We ran rev-vdW-DF2 on Cu(hfac)(cod) adsorbed on Al-terminated θ-CuAl2(001) precovered with 1.6 CH3CH(CH2)CH3 per nm² (1.83 nm² cell, cod: 1,5-cyclooctadiene, hfac: hexafluoroacetylacetonate) (remark: the surface itself rearranges; an adsorbed state may be short-lived; it may split as it lands; the layer has a lower arrangement that the search missed) and found that its smallest bond length between Cu of the adsorbate and Al of the surface is 2.46 Å, its smallest bond length between O of the adsorbate and Al of the surface is 1.78 Å, its smallest bond length between C of the adsorbate and Al of the surface is 2.15 Å, its longest copper-carbon bond length in the adsorbate is 2.29 Å, its longest intra-adsorbate C-C bond length is 1.55 Å and its longest oxygen-carbon bond length in the adsorbate is 1.41 Å. We ran rev-vdW-DF2 on Cu(cod) adsorbed on Al/Cu-terminated η2-CuAl(001) (axes b < c < a) (cod: 1,5-cyclooctadiene) and found that its smallest bond length between Cu of the adsorbate and Al of the surface is 2.47 Å, its shortest Cu(adsorbate)–Cu(surface) bond length is 2.52 Å, its smallest bond length between C of the adsorbate and Al of the surface is 2.25 Å, its longest copper-carbon bond length in the adsorbate is 2.21 Å and its longest intra-adsorbate C-C bond length is 1.54 Å.